Calculations on the reaction OH* + OctPO3H2 → C8H18O3P* + H2O (with further changes of bonds; OctPO3H2 = octylphosphonic acid) on amorphous HfO2 with 6.7 OH per nm² (2.39 nm² cell) with HSE06-D3(BJ)//r2SCAN+rVV10 (remark: not checked against measurements; one patch of a glass that a learned potential made; the gaseous product is hardly bound there) yield a ΔE_rxn (separated reactants → adsorbed products) of -2.47 eV.

With rev-vdW-DF2//r2SCAN+rVV10, we obtain for the reaction O-H* + Ru(PhEt)(Et-chd) → O-Ru(PhEt)(Et-chd·H)* (Ru(PhEt)(Et-chd) = (1-ethyl-1,4-cyclohexadiene)(ethylbenzene)ruthenium) on O-terminated TiN(111) with 1 ML O on the sites of the next N layer and H on 1/3 of the O atoms (lateral cell area: 0.93 nm²) (remark: not checked against measurements) a ΔE_rxn (separated reactants → adsorbed products) of -0.28 eV.

With HSE06-D3(BJ)//r2SCAN+rVV10, we obtain for the reaction CCTBA → Co2(CO)5(C6H10)* + CO (CCTBA = dicobalt hexacarbonyl tert-butylacetylene) at a full inhibitor layer of (dimethylamino)trimethylsilane (bound by SiMe3(NMe2) + H* → SiC3H9* + C2H7N; 0.7 per nm²) on model SiOCH: methylated a-SiO2, 2.8 Si-CH3 nm⁻², 1.4 OH nm⁻² (lateral cell area: 1.45 nm²) (remark: not checked against measurements; one patch of a glass that a learned potential made; the slab may have a lower form) a ΔE_rxn (separated reactants → adsorbed products) of 0.59 eV and an overall reaction energy, separated reactants to separated products of 0.87 eV.